Computed values

Crystal & System & Theory & Remark & Energy of the proposed path's top above the separately adsorbed products [eV] & Energy of the proposed path's top relative to the gas-phase reactant [eV] \\
\hline
the reaction H2O2* → 2 OH* on Mo(110) precovered with 1.7 C6H6 per nm² & 1.75 nm² cell & optB88-vdW//rev-vdW-DF2 & the same calculation in rev-vdW-DF2 missed its lab check on clean surfaces' barriers; no saddle, as the path falls straight to the products; a reactant or product has no intact minimum & 5.09 & -1.00 \\
elementary step Si$_{2}$H$_{6}$* ⟶ SiH$_{3}$SiH$_{2}$* + H* on a Rh(111) surface precovered with hexafluoroacetylacetonate at 1.3 nm⁻² & 1.57 nm² cell, hfac: hexafluoroacetylacetonate & rev-vdW-DF2 & this method missed its lab check on clean surfaces' barriers; no saddle was found on the path; further bonds break past the saddle & 3.05 & -0.20 \\